Calculated properties

Q: What does DFT-r2SCAN give for orthorhombic Sr3MgAl in No. 63?
A: The optical absorption per unit volume of a small spherical particle in water between 400 and 700 nm is 36 μm²/μm³ and the optical absorption per unit volume of a small spherical particle in water between 700 and 1350 nm is 7.1 μm²/μm³.

Q: What does r2SCAN+rVV10 give for Ba3Pd4Bi2As2 in P-3m1?
A: The partial DOS of Ba 5d states at EF per eV and Ba atom is 0.27, the partial DOS of Pd 4d states at EF per eV and Pd atom is 0.32, the partial DOS of Bi 6s states at EF per eV and Bi atom is 0.031, the partial DOS of Bi 6p states at EF per eV and Bi atom is 0.80, the partial DOS of As 4s states at EF per eV and As atom is 0.018 and the partial DOS of As 4p states at EF per eV and As atom is 0.46.

Task: estimate the DFT-r2SCAN result for orthorhombic YCoB4 in No. 55.
Answer: occupation n_4d per Y atom 2.0, centroid of the occupied Y 4d PDOS (EF = 0) -4.36 eV, occupation n_3d per Co atom 7.7, centroid of the occupied Co 3d PDOS (EF = 0) -2.52 eV, occupation n_2p per B atom 2.5 and centroid of the occupied B 2p PDOS (EF = 0) -4.62 eV

Q: What does DFT-r2SCAN give for orthorhombic Ag2Au in No. 71?
A: The E_form is -0.1 eV atom⁻¹.

Task: estimate the DFT-r2SCAN result for rhombohedral EuPaO4 in No. 166.
Answer: saturation magnetisation μ_0M_s 0.87 T

Q: What does r2SCAN+rVV10 give for C9H13N3O3 in P-1?
A: The electron DOS effective mass is 8.8 m_e, the effective density of states in the conduction band at room temperature is 6.6e+20 cm⁻³, the ΔE to next CB is 0.04 eV, the hole effective mass is 19 m_e, the mh* (DOS) is 12 m_e and the NV (300 K) is 9.9e+20 cm⁻³.

Task: estimate the DFT-r2SCAN result for rhombohedral Ir3S8 in No. 148.
Answer: E_form -0.4 eV atom⁻¹

Q: What does DFT-r2SCAN give for tetragonal SrWMnP2 in No. 119?
A: The volume per atom is 19 Å³/atom.